DFT results

* LiIrGa2 in Fm-3m, at 3 GPa: PET-OMAD-S (machine-learned potential) shear modulus (Hill average) 35.42 GPa, Young's modulus (Hill average) 98.11 GPa, elastic constant C11 151.7 GPa, elastic constant C12 137.2 GPa, elastic constant C44 86.26 GPa, Poisson's ratio (Hill average) 0.385
* B1 CsF: PBE longitudinal speed of sound in a polycrystal 2.749 km/s, transverse speed of sound in a polycrystal 1.466 km/s, elastic Debye temperature 159.6 K [experimental value: Debye temperature 245 K (from measurements near half the Debye temperature)]